First-principles data

Calculations on the (110) surface of Ni4Cu in I4/m (11.7 Å film) with HSE12s (remark: doubtful: the cells may be in different spin or electronic states, so their differences needn't come from the stated change) yield a density of states N(E) averaged over approximately EF ± 0.2 eV of 0.200 states/eV per atom, a spin polarization near the Fermi level of 13.27 % and a maximum local spin moment of 1.046 Bohr magnetons.
Calculations on a substitutional I impurity at the Te site in Ga4TeSe3 in P2_1/m (1-in-4 replacement) with EV93 yield a calculated largest energy gap near the Fermi level of 0.999 eV and a calculated E_gap (HOMO-LUMO) of 0.000 eV.
With DFT (PBEsol), we obtain for the Sr-Ca compound Sr5Ca2 in C2/c a calculated band gap Eg of 0.0 eV.
Calculations on Li substituting for Nb in A15 Nb3Sn in Pm-3n (1 in 24) with DFT (r2SCAN) yield a unit-cell parameter a of 5.299 angstrom, an average nearest-neighbor distance at the 14-coordinate dopant site of 3.109 angstrom and an atomic volume change ΔΩ/Ω0 of -0.300 %.
Calculations on a neutral Ge self-interstitial in calcium magnesium germanide CaMgGe in P4/nmm (48-atom cell, μi = μi(pure element)) with r2SCAN+rVV10 yield an energy of formation of 1.7 eV.
Calculations on the (11-20) surface plane of Mn6CN2 in P-31m (slab thickness = 4.7 Å) with MACE-MPA-0 (machine-learned potential) yield a surface energy of 1.8 J m-2.
Calculations on the (001) surface plane of Ca-Rh-Cu compound Ca3RhCu in Pmmn (slab thickness = 19.4 Å) with DFT (PBEsol) yield a calculated band gap Eg of 0.0 eV.
Calculations on a substitutional Li impurity at the Cd site in B1 CdSe (x_Li = 12.5%) with DFT (r2SCAN) yield a unit-cell parameter a of 5.660 angstrom, an average nearest-neighbor distance at the 6-coordinate dopant site of 2.824 angstrom and an atomic volume change ΔΩ/Ω0 of -1.869 %.
With HSE06+D3(BJ), we obtain for a neutral S interstitial in Pt3SeS3Te2 in P3m1 (36-atom cell, from the pure elements) (remark: doubtful: it includes the strain energy of another functional's geometry) an energy of formation of 0.6 eV.
With PET-OMAD-S (machine-learned potential), we obtain for the yttrium ruthenium silicide YRuSi in P4/nmm a heat of formation of -0.9 eV/atom.
With hybrid DFT (HSE06), we obtain for the (100) surface plane of strontium zinc oxide SrZnO2 in Pnma (slab thickness = 11.6 Å) an average distance from each atom to its closest neighbor of 2.038 angstrom, a vertical distance between the film's topmost and bottommost nuclei of 12.49 angstrom and a separation of the closest pair of atoms of 1.817 angstrom.
With DFT (PBEsol), we obtain for the (11-20) surface of RhTeS2 in R-3m (10.6 Å film) a density of states N(E) averaged over approximately EF ± 0.2 eV of 0.433 states/eV per atom.
With Stillinger-Weber (force field), we obtain for CdZn4S3Se2 in I-4m2 a cell volume per atom of 22 Å3/atom.
With hybrid DFT (HSE06), we obtain for a neutral Ni monovacancy in cerium nickel boride CeNiB4 in I4/mmm (24 atoms per supercell) a density of states N(E) averaged over approximately EF ± 0.4 eV of 0.349 states/eV per atom.
With hybrid DFT (HSE06), we obtain for a substitutional Hf impurity at the Gd site in pyrochlore Gd2Sn2O7 (1-in-8 replacement) (remark: doubtful) a net spin magnetic moment per cell of 49 Bohr magnetons and a maximum local spin moment of 6.857 Bohr magnetons.
Calculations on a substitutional Sr impurity at the Ta site in 2Ha-TaSe2 (1-in-8 replacement) with rMS-RPBEl (remark: doubtful: it includes the strain energy of another functional's geometry) yield a substitution energy E_sub of 2.0 eV.
With DFT (r2SCAN), we obtain for a 2D sheet of CoC4N2H4Cl2 in Cmmm (3L) (remark: doubtful: the cells may be in different spin or electronic states, so their differences needn't come from the stated change) a calculated band gap Eg of 1.1 eV.
Calculations on the (11-20) surface plane of TaMo3C2N2 in P-6m2 (slab thickness = 4.3 Å) with DFT (PBEsol) yield a surface energy of 3.3 J m-2.
With hybrid DFT (HSE06), we obtain for the (110) surface plane of Ta-Nb compound Ta2Nb5 in I4/mmm (slab thickness = 6.9 Å) a WF of 4.8 eV.
Calculations on the (110) surface plane of Zr-Ag-In compound ZrAg2In in Fm-3m (slab thickness = 7.1 Å) with BEEF-vdW (remark: doubtful: it includes the strain energy of another functional's geometry) yield a surface energy of 1.1 J m-2.
Calculations on the Hf-V-Bi compound Hf6VBi2 in P31m with DFT (PBEsol) yield a density of states N(E) averaged over approximately EF ± 0.4 eV of 0.765 states/eV per atom.
Calculations on CdSn3Se4 in R-3m with PET-OMAD-S (machine-learned potential) yield a VRH shear modulus G of 20.04 GPa, a polycrystalline Young's modulus (Hill) of 53.73 GPa, an elastic stiffness constant C11 of 79.50 GPa, an elastic stiffness constant C12 of 40.33 GPa, an elastic stiffness constant C13 of 47.38 GPa and an elastic stiffness constant C33 of 75.16 GPa.
Calculations on a substitutional Rh impurity at the Ti site (8-fold site) in Ti-Sn compound Ti5Sn3 in P6_3/mcm (1-in-20 replacement) with hybrid DFT (HSE06) yield a density of states N(E) averaged over approximately EF ± 0.4 eV of 0.534 states/eV per atom.
Calculations on the Fe-Pt-Pd compound Fe5Pt4Pd in P4/mmm with PET-OMat-S (machine-learned potential) yield a cell volume per atom of 13 Å3/atom.
Calculations on a film with its surfaces parallel to the (110) planes of lanthanum oxide LaO (≈10 Å thick, La → Lu substitution at the outermost La sites) with hybrid DFT (HSE06) yield a calculated band gap Eg of 0.0 eV.
Calculations on the (010) surface of ScPb2BiO6 in P21/c (8.8 Å film) with hybrid DFT (HSE06) yield a calculated band gap Eg of 2.4 eV.
Calculations on the (110) surface plane of Au-Ag-In compound Au2Ag8In in C2/m (slab thickness = 7.9 Å) with AM05 yield a WF of 4.1 eV.
Calculations on V5S8 in C2/m with PBEsol+DMFT yield a maximum long-time d-shell magnetic moment in the paramagnetic phase of 1.885 Bohr magnetons and a highest instantaneous on-site magnetic moment of the d electrons of 2.357 Bohr magnetons.
Calculations on the (010) surface of CaScNi2Al4 in Amm2 (10.0 Å film) with DFT (r2SCAN) yield a WF of 4.1 eV.
Calculations on a neutral In monovacancy in zinc bismuth indium sulfide ZnBiInS4 in Imma (28-atom cell, μi = μi(pure element)) with DFT (r2SCAN) yield an energy of formation of 4.5 eV.
Calculations on the (110) surface plane of Mg-Ir compound MgIr4 in I4/m (slab thickness = 8.6 Å) with hybrid DFT (HSE06) yield a WF of 5.2 eV.
With OFR2, we obtain for Sr substituting for Na in NaAg2AlF6 in R-3 (1 in 4) (remark: doubtful: it includes the strain energy of another functional's geometry) a substitution energy E_sub of -1.6 eV.